Q: What does HSE06 give for interstitial Pt in 4H-SiC in P63mc (4H polytype, charge -1, spin 1/2, about C1 symmetry, nucleus: Si with 4 C at 1.79 to 1.90 Å, 2.75 Å from the atom with the most spin) (remark: the isotropic part lacks core polarization)?
A: The ²⁹Si Fermi contact term is -40.1 MHz and the ²⁹Si anisotropic hyperfine parameter b (with A∥ = a + 2b) is -0.69 MHz.

Q: What does HSE06 give for Ag on Si's site in diamond cubic Si in Fd-3m (charge +1, spin 1, about Cs symmetry, nucleus: Si with 4 Si at 2.35 to 2.36 Å, 6.79 Å from the atom with the most spin, mean of 5 alike) (remark: the ground state is unsure; the isotropic part lacks core polarization)?
A: The ²⁹Si Fermi contact term is -8.46 MHz and the ²⁹Si anisotropic hyperfine parameter b (with A∥ = a + 2b) is -2.26 MHz.